compound; space group; functional; mean electron mass [m_e]
K2PbTh2Te6; C2/m; r2SCAN+rVV10; 1.30
Y5Lu3O12; P1; r²SCAN; 0.53
Fe4Rb2O7; P-31m; r2SCAN+U; 7.00
SbNS2F6; C2/m; r2SCAN+rVV10; 3.30
TiMn2Na2Se6; C2/m; r²SCAN; 1.90
Zn4AsNI2; I-4; r²SCAN; 0.17
Ac(OH)2I; P21/m; r2SCAN+rVV10; 0.57
MnSc2S4; C2/m; r²SCAN; 0.82
Mn3S4; P-1; r²SCAN; 0.59
MoV2O8; Cm; r2SCAN+rVV10; 1.50
Sc2SrTe4; Pnma; r2SCAN+rVV10; 0.58
Ba2As3O6Br; P21/m; r²SCAN; 1.70